First-principles data

Task: estimate the HSE06 (relaxed in HSE06) + transition-state theory with r²SCAN prefactors result for H_O in a-InAlO (In:Al = 2:1) (mean of the values at the individual sites) (remark: a learned potential made the glass; not checked against measurements; in r2SCAN it would probably ionise first at some sites).
Answer: log10 of the jump rate in Hz at 100 °C, lowest-barrier H hop between metal neighbours, charge state +1 -2.8, log10 of the jump rate in Hz at 250 °C, lowest-barrier H hop between metal neighbours, charge state +1 1.8 and log10 of the jump rate in Hz at 400 °C, lowest-barrier H hop between metal neighbours, charge state +1 4.3

Q: What does LDA give for a parallel bilayer of GaSe-type InS on ZrSe2 in AbC AbbA stacking (sites lettered from the bottom, anions in capitals, strained to a common lattice) (remark: not checked against measurements)?
A: The E$_{v}$ vs. top-surface vacuum level is -5.824 eV and the CBM vs. vacuum (top surface) is -5.425 eV.

Q: What does r2SCAN give for an In atom (bonded to 6 O; 3.27 Å from the defect) at an O vacancy holding two H (charge +2; as one H on metal and a hydroxyl; the missing O was bonded to 1 In, 1 Ga and 2 Zn; nearest metals Zn at 1.9 Å, Zn at 2.0 Å, Ga at 2.2 Å, In at 2.4 Å and Ga at 3.5 Å) in a-In–Ga–Zn–O with cation ratio In:Ga:Zn = 1:4:1 (remark: such values missed their lab check, which had only other elements; a learned potential made the glass; the structure isn't a minimum in HSE06; the sign means little, as η is near 1)?
A: The ¹¹⁵In quadrupole coupling C_Q (eQV_zz/h) is 240 MHz and the quadrupolar asymmetry parameter η$_{Q}$ is 0.95.

Task: estimate the r²SCAN+rVV10 on rev-vdW-DF2 geometries result for an ordered monolayer of the thiol C11H25NS (R-SH → RS* + H*, R = 11-aminoundecyl, H* on a surface anion) on clean TiO$_{2}$ anatase (101) (5.17 molecules per square nanometre, with 2 in the computational cell) (remark: this kind of calculation missed its lab check; such changes were mostly too negative; protons moved, so the layer isn't quite the equation's product).
Answer: Φ$_{coated}$ − Φ$_{uncoated}$ (step in E$_{vac}$ at zero band bending) -1.19 eV

Q: What does PBEsol give for HfO$_{2}$ in the polar orthorhombic Pca2_1 structure with Se substituted on 6.25% of the anion sites (zero stress, Hf$_{32}$O$_{60}$Se$_{4}$ supercell, single domain, axis 1 ∥ long axis, axis 3 ∥ P (fluorite reference)) (remark: not checked against measurements)?
A: The piezoelectric modulus d$_{33}$ is -4.9 pm/V, the piezoelectric modulus d$_{31}$ is -3.1 pm/V, the piezoelectric modulus d$_{32}$ is 2.5 pm/V, the piezoelectric modulus d$_{15}$ is -1.1 pm/V, the piezoelectric modulus d$_{24}$ is 6.5 pm/V and the d33,f (clamped film, along c) is -4.95 pm/V.

Q: What does r2SCAN give for In on Zr's site in ZrO2 [P42/nmc]?
A: The Q$_{Bader}$(In), q = +1 is 2.04 e.

Q: What does transition-state theory on RPBE with r²SCAN+rVV10's prefactor give for a lone Ru adatom on stepped Re(0001) at the B step (triangular microfacet) (remark: the same calculation in r2SCAN+rVV10 missed its lab check on barriers)?
A: The interlayer mass-transport rate per path, hopping mechanism, downward, at 25 °C is 33 s⁻¹, the interlayer mass-transport rate per path, hopping mechanism, downward, at 100 °C is 5400 s⁻¹, the interlayer mass-transport rate per path, hopping mechanism, downward, at 250 °C is 1.8e+06 s⁻¹ and the interlayer mass-transport rate per path, hopping mechanism, downward, at 400 °C is 4.6e+07 s⁻¹.

Task: estimate the LDA result for a bilayer of GaSe-type Ga2SSe (Se-Ga-Ga-S from the bottom) on ZrS2 sliding from AbC AccA to AbC BaaB stacking (bottom-up stacking notation, uppercase anions, strained into a commensurate 1×1 cell) (remark: not checked against measurements; the LDA lacks long-range dispersion).
Answer: interlayer binding energy (in AbC AccA stacking) 11.47 meV/Å²